DFT results

Cl-terminated Ge(100)-(2×1) (one Cl per dimer atom), recoil ejection of Ge from the surface, Ge kicked along the outward surface normal, bonded by 4 Ge-Ge bonds, 3.28 Å beneath the topmost atom, 1.28 nm² supercell, T = 0 K; r2SCAN molecular dynamics (remark: this method missed its lab check on differences between elements' cohesive energies; it probably has to squeeze past another atom; from the kinematics of one elastic head-on hit from behind, so not a sputtering threshold); He ion energy at which the maximum energy transfer equals the threshold recoil energy: 51.3 eV; Ne ion energy at which the maximum energy transfer equals the threshold recoil energy: 14.9 eV; Ar ion energy at which the maximum energy transfer equals the threshold recoil energy: 11.1 eV; Kr ion energy at which the maximum energy transfer equals the threshold recoil energy: 10.2 eV; Xe ion energy at which the maximum energy transfer equals the threshold recoil energy: 11.1 eV; threshold electron energy for knock-on ejection: 266 keV